At the vdW-DF3-opt2 level, MgRhCoSi (F-43m) shows a density of states N(E) averaged over approximately EF ± 0.2 eV of 0.454 states/eV per atom and a mean Fermi speed of 3.359 10⁵ m/s.

According to r²SCAN+rVV10, Cd substituting for Al in Ca3Al3Si2TaO14 (P321) (1 in 9) (remark: doubtful: the cell isn't fully relaxed) has a substitution energy E_sub of 7.90 eV.

According to r2SCAN, Zr8C2SO (C2/m) has a formation energy per atom of -1.14 eV atom⁻¹.

At the N12 level, the (10-11) surface of IrRh4 (R-3m) (6.9 Å film) shows a work function φ of 4.58 eV.

At the r2SCAN level, Al2SnTe (I-42d, no. 122) shows a lattice parameter a of 6.224 Å and a lattice parameter c of 12.51 Å.

According to PBEsol+U, Mg2NiO4Zn (Cmmm, no. 65) (remark: not the ground state) has a maximum atom-resolved spin moment of 1.723 Bohr magnetons and a Mg3NiO4–Zn3NiO4 mixing energy (Cmmm endmembers as reference) of -7.036 meV atom⁻¹.

According to PBEsol, In2BiSbO4 (P2/m) has an InBiO2–InSbO2 mixing energy (R-3m endmembers as reference) of -2.504 meV atom⁻¹.

At the PBEsol level, a film, in (010) orientation, of InPd4Sb3 (about 11 Å thick, orientation given in the ordered crystal's axes, with bismuth in place of the outermost antimony) (remark: doubtful) shows a density of states N(E) averaged over approximately EF ± 0.2 eV of 0.528 states/eV per atom.

At the r2SCAN level, CdIn11Sc2Y2 (Cm, no. 8) (pair in the far arrangement) shows a density of states N(E) averaged over approximately EF ± 0.4 eV of 0.399 states/eV per atom.

According to r2SCAN, a substitutional Ga impurity at the Al site (GaAl) in Al3Cu2Hf3Rh (P31m, no. 157) (1-in-9 replacement) has a substitution energy E_sub of 0.10 eV.

According to r2SCAN, neutral antisite Ir on the Ti sublattice (IrTi) in Ir2Ti3Zn3 (P-62m, no. 189) (24-atom cell, μi = μi(pure element)) has a defect formation energy of 1.03 eV.

At the PBEsol level, a substitutional La impurity at the Ba site (LaBa) in Ba3NiO4 (R-3c, no. 167) (1-in-12 replacement) shows a net magnetic moment of the simulation cell (spin only) of 7 Bohr magnetons and a maximum atom-resolved spin moment of 1.213 Bohr magnetons.

At the rVV10 level, a neutral Au-on-Sn antisite in Pd9AuSn2 (P4/mmm) (24-atom cell) shows a density of states N(E) averaged over approximately EF ± 0.4 eV of 0.867 states/eV per atom.

At the rVV10 level, a substitutional Ni impurity at the Cu site (NiCu) in orthorhombic CuGeO3 (1-in-6 replacement) (remark: not the ground state) shows a net magnetic moment of the simulation cell (spin only) of 6.963 Bohr magnetons and a maximum atom-resolved spin moment of 1.602 Bohr magnetons.

According to PET-MAD-S 1.6 (machine-learned potential), Pd2As3N (P21) has a speed of sound (shear waves, polycrystal) of 2.523 km s⁻¹ and a Debye temperature from elastic wave velocities of 331.2 K.

According to r2SCAN, an ultrathin sheet of NbTe4Zr (C2/m, no. 12) (number of layers: 1) (remark: doubtful: it includes the strain energy of another functional's geometry) has a formation energy per atom of -0.73 eV atom⁻¹.

According to DD-RSH-CAM, a neutral F vacancy defect (VF) (1-fold site) in Cl2F12Pb7 (P-6, no. 174) (42-atom simulation cell) has a calculated maximum bandgap in the neighbourhood of the Fermi energy of 3.702 eV, a calculated E_LUMO − E_HOMO of 1.943 eV, a net magnetic moment of the simulation cell (spin only) of 1 Bohr magnetons and a maximum atom-resolved spin moment of 0.143 Bohr magnetons.

At the HSE06+D3(BJ) level, the neutral Sn self-interstitial (Sn_i) in Se3Sn2 (R-3m, no. 166) (35-atom simulation cell) shows a density of states N(E) averaged over approximately EF ± 0.4 eV of 0.381 states/eV per atom.

At the PBEsol level, Fe13Ge3 (Pm-3m) shows an average volume per atom of 11.2 Å³/atom.

According to BLYP, the (110) surface of NbMo2 (I4/mmm) (13.4 Å film) (remark: doubtful: it includes the strain energy of another functional's geometry) has a surface energy σ of 2.11 J/m2.

At the LDA level, the (101) surface of Y5PtAu4 (P4/mmm) (10.4 Å film) shows a work function φ of 3.10 eV.

At the r2SCAN level, Cd2PbSrTe4 (P2/m, no. 10) (remark: doubtful: the gap is so narrow that the bands may be inverted) shows a direction-averaged hole mass mh (harmonic mean) of 0.286 m0.

According to PBEsol, LuO8ScTa2 (P2, no. 3) has a speed of sound (shear waves, polycrystal) of 2.784 km s⁻¹ and a Debye temperature from elastic wave velocities of 405.8 K.

According to PBEsol, a (100) film of CaAu2GaAl (about 8 Å thick, with Mg for the outermost Al) has a work function φ of 3.65 eV.